{"compound": "Sb2SSeTe", "system": "two-dimensional crystal, in-plane ε_xx = ε_yy = +1.5%", "method": "PBE+D3(BJ)", "remark": "doubtful", "IP [eV]": 4.95}
{"compound": "Sc2SeTe2", "system": "two-dimensional crystal, uniaxial strain of -1.2% in the sheet plane, transverse to the shortest primitive vector", "method": "HSE06", "remark": "doubtful", "IP [eV]": 5.63}
{"compound": "AlGa5Se6", "system": "two-dimensional crystal, in-plane ε_xx = ε_yy = +1.5%", "method": "PBEsol", "remark": "doubtful", "IP [eV]": 5.73}
{"compound": "molybdenum trioxide", "system": "two-dimensional crystal", "method": "LDA", "IP [eV]": 8.76}
{"compound": "tin monosulfide", "system": "two-dimensional crystal", "method": "PBE", "IP [eV]": 4.63}
{"compound": "AlNbAs2Br2", "system": "two-dimensional crystal", "method": "r2SCAN", "remark": "doubtful", "IP [eV]": 5.64}
{"compound": "ordered Hf0.5Zr0.5SSe", "system": "two-dimensional crystal", "method": "revPBE", "IP [eV]": 5.76}
{"compound": "AlPN2", "system": "sheet, -0.8% biaxial strain in its plane", "method": "PBE+D4", "IP [eV]": 6.01}
{"compound": "As2Se3", "system": "sheet, +2.4% uniaxial strain along a shortest lattice vector", "method": "LDA", "IP [eV]": 5.39}
{"compound": "SnGeSe2", "system": "sheet, +1% biaxial strain in its plane", "method": "revTPSS", "remark": "doubtful", "IP [eV]": 4.67}
{"compound": "ordered Cd0.75Zn0.25I2", "system": "two-dimensional crystal", "method": "LDA", "IP [eV]": 6.27}
{"compound": "Y2Te2S", "system": "sheet, on the lattice of Bi2Te2S", "method": "PBE", "IP [eV]": 5.87}